Formula  Case  Functional  Remark  Valence band edge of the top half of the slab, referenced to the vacuum level [eV]  LUMO level of the upper half of the slab relative to vacuum [eV]
β-Si3N4(0001) (6.0 OH nm⁻², 6.0 NH nm⁻²) covered with 4.0 nm⁻² of adsorbed HCl  1.50 nm² cell  r²SCAN+rVV10  a rebuilt layer, which a real surface needn't reach; the starting surface has a lower form  -6.75  -1.46
Si(111) slab with Cl surface coverage of 11.7 atoms per square nanometre, built from the bare (2×2) surface with adatoms and rest atoms  1.53 nm² cell  r²SCAN+rVV10  a rebuilt layer, which a real surface needn't reach; this method missed its lab check on level shifts  -6.16  -4.95
initially bare GaN(10-10), after adsorbing 1.0 HBr per nm²  0.99 nm² cell  r²SCAN+rVV10  -  -6.32  -4.30
initially bare rutile TiO2(110), after replacing 2.6 O per nm² by S  1.15 nm² cell  HSE06//r²SCAN+rVV10  sensitive to the slab's thickness  -7.23  -5.03
initially bare GaAs(110), after adsorbing 4.4 O per nm²  1.35 nm² cell  HSE06//r²SCAN+rVV10  a rebuilt layer, which a real surface needn't reach; r2SCAN+rVV10 missed its lab check on level shifts  -5.43  -3.61
diamond(100)-(2×1), with one H on each dimer atom, after replacing 11.9 H per nm² by Br  1.01 nm² cell  r²SCAN+rVV10  a rebuilt layer, which a real surface needn't reach; this method missed its lab check on level shifts  -4.92  -4.46